DFT results

Formula & Space group & Case & Functional & Remark & Result \\
\hline
MoReS4 & Cm & sheet, 1 layer & optB88-vdW & - & near-Fermi-level density of states (DOS, window half-width ≈ 0.2 eV) 0.558 states/eV per atom \\
ordered CoGe$_{0.4}$Si$_{0.6}$(100) slab & C2/m & 6.0 Å film & GGA-PBEsol & - & near-Fermi-level density of states (DOS, window half-width ≈ 0.2 eV) 0.590 states/eV per atom \\
CaSi & - & thin (001)-oriented layer, about 10 Å thick, with Sr for the outermost Ca & GGA-PBE & doubtful & near-Fermi-level density of states (DOS, window half-width ≈ 0.2 eV) 0.230 states/eV per atom \\
ZrVC$_{2}$ & R$\bar{3}$m & - & r2SCAN meta-GGA & - & near-Fermi-level density of states (DOS, window half-width ≈ 0.2 eV) 0.436 states/eV per atom; average v$_{F}$ 4.140 10⁵ m/s \\